DFT results

We ran DFT-r2SCAN on the (001) surface of CaTi2Rh3 (P4/mmm) and found that its work function is 2.11 eV.
We ran DFT-r2SCAN on the (02-23) surface plane of Ta2Be3 (P-3m1, no. 164) and found that its work function is 4.22 eV.
When the (101) surface plane of Hf2Sn (I4/mcm, no. 140) is calculated with DFT-r2SCAN, the work function is 3.65 eV.
We ran DFT-r2SCAN on the (012) surface plane of Zr2BeAs (P21/m, no. 11) and found that its work function is 3.86 eV.
We ran DFT-r2SCAN on the (212) surface plane of HfZn2Al (P4/mmm, no. 123) and found that its work function is 4.04 eV.
We ran DFT-r2SCAN on the (01-12) surface plane of Na6PdSi2 (R-3m, no. 166) and found that its work function is 2.51 eV.
When the (001) surface plane of Zr5N2 (C2/c, no. 15) is calculated with r²SCAN+rVV10, the work function is 2.94 eV.
We ran r²SCAN+D4 on the (100) surface of Nb (Im-3m) and found that its work function is 3.54 eV. In the lab, it shows a work function of 4.02 eV (single crystal, (100) face).
When the (110) surface plane of InSn3Te4 (P4/mmm, no. 123) is calculated with r²SCAN+rVV10, the work function is 4.30 eV.
When the (11-20) surface plane of LiGaGe (P63mc, no. 186) is calculated with DFT-r2SCAN, the work function is 4.11 eV.
We ran DFT-r2SCAN on the (001) surface plane of Sr2Pd6Ge (C2/m, no. 12) and found that its work function is 4.40 eV.
We ran DFT-r2SCAN on the (111) surface of NiRh3Zn4 (P4/mmm) (no spin) and found that its work function is 4.71 eV.